Task: estimate the LAK result for Sn$_{2}$Cu$_{3}$Ag$_{3}$ in Pm, No. 6.
Answer: N(E) within ~0.2 eV of E$_{F}$ 0.246 states/eV per atom

Task: estimate the DFT (PBEsol) result for BiCuF$_{4}$ in Cmmm, No. 65 (under 12 GPa) (remark: doubtful).
Answer: N(E) within ~0.2 eV of E$_{F}$ 0.328 states/eV per atom

Task: estimate the rev-vdW-DF2 result for ReMoSe$_{3}$Te in P3m1, No. 156 (under 6 GPa).
Answer: N(E) within ~0.2 eV of E$_{F}$ 0.553 states/eV per atom, spin polarization near the Fermi level 8.19 % and maximum spin magnetic moment on a single atom 0.261 μB

Task: estimate the RPBE result for D03 AlFe$_{3}$.
Answer: N(E) within ~0.2 eV of E$_{F}$ 1.006 states/eV per atom, Fermi velocity averaged over the Fermi surface 2.555 10⁵ m/s, spin polarization near the Fermi level -49.22 % and maximum spin magnetic moment on a single atom 2.430 μB
Experimentally, it has an ordered moment of 2.14 μB (D03, for Fe, the other Fe site, not Fe1).

Q: What does DFT-LDA give for Sn$_{4}$Cu$_{2}$AuAg in P3m1, No. 156?
A: The N(E) within ~0.2 eV of E$_{F}$ is 0.374 states/eV per atom.

Task: estimate the DFT (PBE) result for CoIrPt2CuAl5 in Pm.
Answer: N(E) within ~0.2 eV of E$_{F}$ 0.321 states/eV per atom, spin polarization near the Fermi level -2.42 % and maximum spin magnetic moment on a single atom 0.467 μB

Task: estimate the r²SCAN+D3(BJ)-ATM result for SnGaB$_{2}$ in R-3m, No. 166 (under 7.5 GPa).
Answer: N(E) within ~0.2 eV of E$_{F}$ 0.342 states/eV per atom and Fermi velocity averaged over the Fermi surface 12.62 10⁵ m/s

Task: estimate the DFT (PBE) result for Cu$_{3}$Ni in Cmmm, No. 65 (+1.2% (100) biaxial strain).
Answer: N(E) within ~0.2 eV of E$_{F}$ 0.524 states/eV per atom, Fermi velocity averaged over the Fermi surface 4.825 10⁵ m/s, E(ε) − E(0) 2.332 meV per atom and average in-plane stress (tensile positive) 3.032 GPa

Q: What does DFT (PBE) give for AuRbTe$_{2}$ in P6$_{3}$/mmc, No. 194 (fixed RbYTe$_{2}$ cell)?
A: The N(E) within ~0.2 eV of E$_{F}$ is 1.176 states/eV per atom.

Q: What does RPBE+SOC give for Sn$_{4}$Ge$_{3}$ in C2/m, No. 12 (under 8 GPa)?
A: The N(E) within ~0.2 eV of E$_{F}$ is 0.454 states/eV per atom.

Q: What does r2SCAN meta-GGA give for MoB$_{4}$ in Immm, No. 71 (+1% (001) biaxial strain)?
A: The N(E) within ~0.2 eV of E$_{F}$ is 0.080 states/eV per atom.

Q: What does PW91 give for MoW$_{3}$C$_{4}$ in Amm2, No. 38 (+1.5% [100] uniaxial strain)?
A: The N(E) within ~0.2 eV of E$_{F}$ is 0.173 states/eV per atom.